First-principles data

At the LDA level, the (010) surface plane of Cd3S2Te in Imm2 (12.8 Å thick film) shows an E_vac − E_VBM of 5.40 eV.
At the r2SCAN level, the (11-20) surface plane of Ba2AgAuAs2 in P-6m2 (9.1 Å thick film) shows an E_vac − E_VBM of 3.44 eV.
According to LDA, a free-standing 2D crystal of ordered MoS0.5SeTe0.5 (remark: doubtful) has an E_vac − E_VBM of 5.63 eV.
At the PBEsol level, the (101) surface of HfO2 in P42/nmc (11.7 Å film) shows an E_vac − E_VBM of 6.80 eV.
According to HSE06+D3, a free-standing 2D crystal of In2Sb4Te9 in Cm (1L nanosheet) (remark: doubtful) has an E_vac − E_VBM of 5.37 eV.
According to LDA, the (100) surface plane of CsAlSe2 in C2/c (10.6 Å thick film) has an E_vac − E_VBM of 4.86 eV.
At the r2SCAN level, the (110) surface plane of ordered Mg0.5Cd0.5S0.5Se0.5 in Pmn2_1 (10.8 Å thick film) shows an E_vac − E_VBM of 6.29 eV.
At the r2SCAN+D3(BJ) level, a free-standing 2D crystal of AsS2 in C2 (1L nanosheet) shows an E_vac − E_VBM of 5.90 eV.